| Formula | Symmetry | measured | Functional | Lattice constant a [Å] | Lattice constant c [Å] |
|---|---|---|---|---|---|
| chalcopyrite ZnGeP2 | I-42d | a = 5.465, c = 10.708 Å (chalcopyrite, single crystal) | vdW-DF3-opt2 | 5.464 | 10.772 |